First-principles data

At the r²SCAN+U level, Mg2FeNbO6 (R3) (at 300 K) shows a median mean free path of heat-carrying phonons of 46 nm, a median group velocity v_g of the heat carriers of 4.2 km s⁻¹ and a median relaxation time τ of the heat carriers of 8.3 ps. At the r²SCAN level, Fe2Na2OSe2 (I4/mmm) (absolute temperature 300 K) shows a 50% thermal conductivity accumulation frequency of 66 cm^-1 and a 90% thermal conductivity accumulation frequency of 149 cm^-1.